Crystal & Space group & Method & Remark & E$_{f}$ [eV per atom] \\
\hline
BaP$_{2}$B$_{2}$O$_{7}$ & R$\bar{3}$m & r2SCAN+D3(BJ)-ATM & doubtful: it includes the strain energy of another functional's geometry & -2.5 \\
Pb$_{3}$ZnS$_{4}$ (lead zinc sulfide) & P4/mmm & DFT (r2SCAN) & - & -0.6 \\